Calculated properties

* bare Ir(111) slab, Mo atom (in Cl2MoO; bonded to O and 2 Cl, and to 2 Ir of the surface) of the adsorbed product of the step MoO2Cl2 → MoOCl2* + O*, coverage 0.98 × 10¹⁴ cm⁻²: RPBE ΔSCF on r2SCAN+rVV10 geometries (remark: its lab check passed, but had no case like this; its calibration, in a metal, may not carry over; the product may have lower forms; less sure for a transition metal in a compound) Mo 3d5/2 binding energy (referenced to the Fermi level, calibrated to one measured line) 229.20 eV
* cubic diamond (C), H<sub>i</sub>–Si<sub>C</sub> pair, spin magnetic moments of 1 and 0 μB in charge states 0 and -1, respectively, metastable in charge state -1: DD-r2SCAN (remark: the pair isn't bound at some charges; such values missed their lab check) E<sub>em</sub> for electron capture at q = 0 (vertical, if radiative) 1.44 eV, vertical photoionization energy for electron emission from charge state -1 1.76 eV, vertical transition energy for radiative hole capture, initial charge state -1 3.83 eV, Franck-Condon photoionization energy for hole release from charge 0 4.15 eV
* Rh(acac)(CO)<sub>2</sub> on Rh(211) pre-covered with 4.5 Si atoms per nm², 1.78 nm² cell, acac: acetylacetonate: RPBE//rev-vdW-DF2 (remark: the same calculation in rev-vdW-DF2 missed its lab check on clean surfaces) E<sub>ad</sub> (negative = bound) -0.73 eV
* α-Ge, Vac<sub>Ge</sub>–S<sub>Ge</sub> pair, at the measured lattice, charge -1, spin 1/2, about Cs symmetry, nucleus: Ge with 4 Ge at 2.46 to 2.53 Å, 2.53 Å from the atom with the most spin, mean of 2 alike: PBEsol on HSE06 geometries (remark: probably depends on the cell's size; sensitive to the k-mesh; the isotropic part lacks core polarization) isotropic component of the germanium-73 hyperfine tensor -21.4 MHz, ⁷³Ge axial hyperfine parameter b (defined by A∥ = a + 2b) -2.68 MHz
* zircon-type ZrSiO<sub>4</sub>, N<sub>O</sub>–N<sub>O</sub> pair, charge +1, spin 1/2, about C1 symmetry, nucleus: Si with 3 O at 1.60 to 1.61 Å and 1 N at 1.78 Å, 1.78 Å from the atom with the most spin: HSE06 hybrid DFT (remark: a lower, rearranged state exists; the isotropic part lacks core polarization) isotropic HFCC of ²⁹Si 21.0 MHz, anisotropic part b of the silicon-29 hyperfine interaction (where A∥ = a + 2b) -0.62 MHz
* Si-I, Fe<sub>i</sub>–Au<sub>Si</sub> pair, charge 0, spin 3/2, about Cs symmetry, nucleus: Si with 4 Si at 2.34 to 2.35 Å, 4.74 Å from the atom with the most spin, mean of 2 alike: PBEsol on HSE06 geometries (remark: another electronic state than HSE06's; not a gapped ground state in this method; the isotropic part lacks core polarization) isotropic HFCC of ²⁹Si -6.22 MHz, anisotropic part b of the silicon-29 hyperfine interaction (where A∥ = a + 2b) -1.33 MHz
* 4H-SiC (P63mc), vanadium (V, which isn't a vacancy) on Si's site next to a vacancy of Si, 4H polytype, charge -1, spin 1, on the hexagonal site of Si and the quasi-cubic site of Si, about Cs symmetry: PBEsol on HSE06 geometries (remark: such values missed their lab check; not corrected for spin contamination; values under 150 MHz may be the supercell's) spin-spin dipolar zero-field splitting parameter D 1794 MHz, unsigned ZFS E value (electron spin dipolar term only) 99 MHz
* α-cristobalite SiO2(101) with 4.9 single silanols per nm², band of the rock of CH3 bonded to C (mixed with the Hf-O stretch of O bonded to C and Hf; the 3rd highest in wavenumber of 3 such; one mode per cell) at the reacting site after the step O-HfCl3* + iPrOH → O-HfCl2(OiPr)* + HCl (earlier: HfCl4 binds at O-H and loses Cl as HCl), 1.6 nm² cell: r2SCAN+rVV10 (remark: not checked against measurements; the product may have lower forms) infrared intensity I<sub>⊥</sub> (per cell, field perpendicular to the surface plane) 5.5 km/mol
* Si–N scission reaction between F⁻ and a water-solvated silicon nitride cluster (Si(NH<sub>2</sub>)<sub>2</sub>(OH)-NHSiH<sub>3</sub>), no further explicit waters, etchant at 1 mol/L, associative path: ωB97M-V/C-PCM//B3LYP-D4 (remark: this method missed its lab check; with so few waters the separated reactants lie too high, so the etchant seems too reactive) relative Gibbs energy of the pre-reactive complex (25 °C, separated reactants as zero) -25.5 kJ mol⁻¹, relative Gibbs energy of TS1 (Si-F formation, 25 °C, separated reactants taken as zero) 9.3 kJ mol⁻¹, relative Gibbs energy of the intermediate adduct (25 °C, separated reactants taken as zero) -26.1 kJ mol⁻¹, Gibbs free energy of TS2 (Si–N bond cleavage with H transfer) relative to the separated reactants at 25 °C 45.1 kJ mol⁻¹, G(product complex) − G(separated reactants) at 25 °C -26.0 kJ mol⁻¹
* zinc-blende CdTe (F-43m), Os on Cd's site, net spin 2 μB at charge 0 and 3 μB at charge -1: HSE06 hybrid DFT (remark: the spin is unsure) generalised configuration coordinate offset ΔQ between the 0 and -1 charge states 4.51 amu^½ Å, max. atomic displacement, 0/-1 0.16 Å
* SiH<sub>2</sub>Cl<sub>2</sub>* → SiH<sub>2</sub>Cl* + Cl*, Ni/Si-terminated NiSi(111), 1.3 iPr-amd nm⁻² precoverage, 1.54 nm² cell, iPr-amd: N,N'-diisopropylacetamidinate: RPBE//rev-vdW-DF2 (remark: the clean surface's cell may differ in width; the clean surface's value is doubtful; it binds differently on the clean surface) change in transition-state energy from the clean surface, with both energies relative to the gas 0.51 eV
* β-Si<sub>3</sub>N<sub>4</sub>(0001) with surface densities of 6.0 nm⁻² for NH<sub>2</sub> and 6.0 nm⁻² for NH, band of the bend of NH bonded to two Si (the highest in wavenumber of 3 such; one mode per cell) at the reacting site before the step N-HfCl3* + NH3 → N-HfCl2(NH2)* + HCl (earlier: HfCl4 binds at N-H and loses Cl as HCl), 1.5 nm² surface cell: rev-vdW-DF2 (remark: such values missed their lab check in r2SCAN+rVV10) harmonic vibrational frequency 1187 1/cm
* all-amorphous SiO<sub>2</sub>-on-InGaZnO<sub>4</sub> stack, added O atom (bonded to 1 O at 1.41 Å, 1 Zn at 2.01 Å and 1 In at 2.33 Å; 6.2 Å into the amorphous InGaZnO4 from the interface) at interstitial O (charge +2; 6.2 Å into the amorphous InGaZnO4 from the interface) in a stack: HSE06 hybrid DFT (remark: one small model of the interface; includes a wider rearrangement of the stack; an unsure alignment; atoms move off their sites) ground-state IAO charge of O -0.55 e
* rutile GeO<sub>2</sub>:Mo (P42/mnm) with Mo_Ge on 6.25% of Ge sites, 2.2×10²¹ cm⁻³, periodic charge-neutral doping, pristine r2SCAN lattice constants, SOC not included: LAK on r2SCAN geometries (remark: not checked against measurements) VBM energy of the doped crystal relative to the pristine VBM, after alignment at the host cores -0.031 eV, unfolded weight at the valence band edge E<sub>v</sub> 99 %, Mo character at the top of the valence band 0.2 %, valence band edge spin splitting (minority minus majority) 0.015 eV, CBM energy of the doped crystal relative to the pristine CBM, after alignment at the host cores 0.284 eV, conduction-band-edge spectral weight after doping 91 %
* bilayer of MoSiGeN4 (N-Si-N-Mo-N-Ge-N from the bottom) on MoSiGeN4 (N-Ge-N-Mo-N-Si-N from the bottom) in AbBcBbA BaAcAaB stacking, stacking listed bottom to top, anions in uppercase: r2SCAN+rVV10 (remark: not checked against measurements) VB edge position at Γ relative to E<sub>vac</sub> on the upper side -5.770 eV, layer 1 contribution to the VBM (layers counted from the bottom) 50 %, layer 2 contribution to the VBM (layers counted from the bottom) 50 %, conduction band minimum at K relative to the top vacuum level -4.335 eV, fraction of the CBM state localized on layer 1 from the bottom 50 %, fraction of the CBM state localized on layer 2 from the bottom 50 %
* chd adsorbed on Ru(0001) precovered with 1.9 (MeCp) per nm², 1.59 nm² cell, chd: 1,3-cyclohexadiene: optB88-vdW//rev-vdW-DF2 (remark: the same calculation in rev-vdW-DF2 missed its lab check on clean surfaces; the clean surface's cell may differ in width) change in adsorption energy relative to the clean surface (positive = weaker binding) 0.32 eV